We ran binary-encounter-Bethe (BEB) theory on G0W0 levels//ωB97X-D3(BJ) on gaseous GeH(NH2)2 (name: diamidohydridogermanium) (remark: not checked against measurements) and found that its ionization rate constant K_iz for Maxwellian electrons at T_e = 2 eV is 5.4e-16 m³/s, its ionization rate constant K_iz for Maxwellian electrons at T_e = 3 eV is 3.3e-15 m³/s, its ionization rate constant K_iz for Maxwellian electrons at T_e = 5 eV is 1.7e-14 m³/s and its ionization rate constant K_iz for Maxwellian electrons at T_e = 10 eV is 7.8e-14 m³/s.